ordered CdSiAs0.5P1.5 (C2, no. 5) was studied in r2SCAN, where its r2SCAN λ_ep at a hole doping of 0.1 h⁺/atom equals 0.51, its r2SCAN logarithmically averaged phonon energy ħω_log at a doping of 0.1 holes per atom equals 16.7 meV, its superconducting T_c from an anisotropic r2SCAN calculation at a hole concentration of 0.1 per atom equals 2.3 K and its r2SCAN superconducting transition temperature at a doping of 0.1 holes per atom equals 2.0 K.